DFT results

trigonal barium strontium silver phosphide (BaSrAg₂P₂) in P3̄m1, trigonal; B1WC; calculated widest gap near the Fermi level 0.855 eV; calculated gap between filled and empty levels 0.855 eV
monoclinic SnGe₂SiSe₈ in P2, monoclinic, antimony atom occupying a selenium lattice site (next to 1 Si and 1 Sn), 1 of 16 replaced; DFT (r2SCAN); substitution energy 1.59 eV